According to r2SCAN meta-GGA, ScInAu₂O₆ (No. 10) has an average distance from the In site to its 4 nearest neighbors of 2.087 Å.